SrAuSeF in P4/nmm, #129 by DFT (PBEsol) => bulk modulus K 67 GPa
C4Te6 in P2_1/c, #14 by MGGAC (remark: doubtful) => m_h* (harmonic average over directions) 1.395 m0
VTe3 in Cmcm, #63 by DFT-LDA (remark: doubtful: it includes the strain energy of another functional's geometry) => E_f -0.2 eV/atom
Nb2WTiO8 in Cmmm, #65 by WC => electronic density of states near the Fermi level (within about 0.4 eV) 0.495 states/eV per atom